DFT results

Mg15ZnO16 (space group P4/mmm), at 300 K; r²SCAN; frequency at 50% cumulative lattice thermal conductivity for 100 nm grains: 233 cm-1; frequency at 90% cumulative lattice thermal conductivity for 100 nm grains: 437 cm-1